DFT results

When one impact of a neutral 25 eV Ar atom on initially clean buckled-dimer Si(100)-p(2×2) with 13.5 F atoms added per nm² (incident along the normal, aimed at a point 0.1 Å from the middle of the widest gap between the top atoms, on a line that passes 1.44 Å from F 0.5 Å below the top and 0.89 Å from Si 3.5 Å below the top, slab at 0 K, depths below the host's highest atom, negative above it) is calculated with r2SCAN molecular dynamics (remark: one trajectory, not a mean), the gain in potential energy (at 672.5 fs) is 8.08 eV.